Calculated properties

NiP (P63/mmc, #194) by r2SCAN+rVV10 => enthalpy of formation -0.44 eV/atom
CuMgV2O6 (P21/c, #14) by r2SCAN+U => enthalpy of formation -2.29 eV/atom
InAlS3 (P61, #169) by r²SCAN => enthalpy of formation -1.02 eV/atom
BaPb2MgCd4O8 (I4/mmm, #139) by r²SCAN => enthalpy of formation -1.47 eV/atom
MnInAl2 (P4/nmm, #129) by r²SCAN => enthalpy of formation -0.17 eV/atom
Mg3SbP (P63cm, #185) by HSE06+D3 => enthalpy of formation -0.58 eV/atom
SrScO2 (R-3m) by r²SCAN => enthalpy of formation -3.00 eV/atom
MnCr2Te4 (Fd-3m, #227) by r2SCAN+rVV10 => enthalpy of formation -0.49 eV/atom
Bi2Ni2O5 (P-1) by r2SCAN+U+rVV10 => enthalpy of formation -1.26 eV/atom
TaCo3 (P63/mmc, #194) by r²SCAN => enthalpy of formation -0.08 eV/atom
FeZrO2(O2) (Pc) by r2SCAN+U => enthalpy of formation -2.25 eV/atom
GeNbO (P-421m, #113) by r²SCAN => enthalpy of formation -1.46 eV/atom
La2MnTiO6 (P21/c, #14) by r2SCAN+U => enthalpy of formation -3.39 eV/atom
CuGeNbO5 (P21/c), no spin by r²SCAN => enthalpy of formation -2.00 eV/atom
CuMoO4 (Cmcm, #63) by r2SCAN+U+rVV10 => enthalpy of formation -1.49 eV/atom [measured: CuMoO4 (P-1): formation enthalpy -225 kcal/mol (298 K)]
BiOSe2 (P-1, #2), without spin polarization by r2SCAN+rVV10 => enthalpy of formation -0.65 eV/atom
Ga3P4 (P1, #1), without spin polarization by r2SCAN+rVV10 => enthalpy of formation -0.40 eV/atom
SnS6 (P-1, #2) by r2SCAN+rVV10 => enthalpy of formation -0.20 eV/atom
Sc3ZrN (P63/mmc, #194) by r²SCAN => enthalpy of formation -0.85 eV/atom
BiPtTiO6 (P312, #149) by r2SCAN+rVV10 => enthalpy of formation -1.54 eV/atom
Zn2CoF6 (Pbcn, #60) by r2SCAN+U => enthalpy of formation -2.52 eV/atom
AuScTe3 (P1, #1) by r2SCAN+rVV10 => enthalpy of formation -0.71 eV/atom
YIrS3 (Pnma, #62) by r²SCAN => enthalpy of formation -1.41 eV/atom
SrY2Se4 (P2/m, #10) by r²SCAN => enthalpy of formation -2.25 eV/atom
NiO2 (R-3m, #166) by r2SCAN+U => enthalpy of formation -0.69 eV/atom
TiVO4 (C2/m) by r2SCAN+U => enthalpy of formation -2.86 eV/atom
CsFeP2O7 (P21/c, #14) by r2SCAN+U => enthalpy of formation -2.40 eV/atom
Cs2Co2O5 (Cmcm) by r²SCAN => enthalpy of formation -1.33 eV/atom
ZrTaOs (Imma) by r²SCAN => enthalpy of formation -0.45 eV/atom
GaTiN (P3m1, #156) by r²SCAN => enthalpy of formation -1.10 eV/atom
Ga2SiO5 (P-1, #2) by r2SCAN+rVV10 => enthalpy of formation -2.48 eV/atom
Sc4Fe7Si (P-3m1) by r²SCAN => enthalpy of formation -0.28 eV/atom